We ran HSE06-D3(BJ)//r²SCAN+rVV10 on the etch step (*O)SiF3 + HF(g) + HF(g) → *OH + HF(g) + SiF4(g) (HF breaking the last Si-O back bond, with a second HF as the proton's relay; once the site has reacted with 2 HF) on a-SiO2 with 4.1 F atoms/nm² (Si center with bond distances of 1.56, 1.57 and 1.57 Å to F and 1.60 Å to O before reaction, 1.60 Å bond cleaved, 1.45 nm² simulation cell) (remark: one edge is a state of the slab's back; one patch of a glass that a learned potential made; one site of one small amorphous model; the surface is metastable, as it has a lower form) and found that its lowest unoccupied level of the slab (after the step, with any gaseous product gone, relative to vacuum) is -1.83 eV.